compound  space group  case  method  remark  transverse ordinary magnetoresistance Δρ/ρ0 (three-axis mean, B × mean free path = 100 T·nm) [%]  transverse ordinary magnetoresistance Δρ/ρ0 (three-axis mean, B × mean free path = 1000 T·nm) [%]  longitudinal orbital MR (three-axis average, field × mean free path = 100 T nm) [%]  longitudinal orbital MR (three-axis average, field × mean free path = 1000 T nm) [%]
ZrCuSi  Pnma  r2SCAN structure, axes b < a < c  HSE06 + Boltzmann transport with a constant mean free path  not checked against measurements  1.5  44  1.0  28
tetragonal LuNi2B2C  I4/mmm  structure optimized with r2SCAN  LAK + Boltzmann transport with a constant mean free path  not checked against measurements  1.2  27  0.65  17